{"formula": "Ir(111)-(2×2)-O (θ = 1/4, fcc sites)", "case": "intact adsorbed O3, coverage = 0.98/nm2", "xc": "r2SCAN on r2SCAN+rVV10 geometries", "remark": "at best metastable, as a reacted form is lower", "Φ (with adsorbate) [eV]": 5.93}
{"formula": "clean (110) surface of NiAl", "case": "intact adsorbed MoCl5, coverage = 1.08/nm2", "xc": "r2SCAN on r2SCAN+rVV10 geometries", "remark": "may be in another magnetic state", "Φ (with adsorbate) [eV]": 5.89}